Calculated properties

one-shot HSE06 on r²SCAN+rVV10 orbitals and geometries run on polar o-phase (Pca21) HfO2 (011) film with 8 layers of metal ions and vacuum on both sides, polar axis along c, under +1.5% biaxial strain, clean surfaces (remark: this method missed its lab check; it may have no barrier to the lower form; only metastable; the k-mesh can miss a band edge) finished: bulk-referenced IP on the positive side of the polarization = 6.17 eV, ionisation energy from the bulk band edge (polarisation's negative face) = 7.89 eV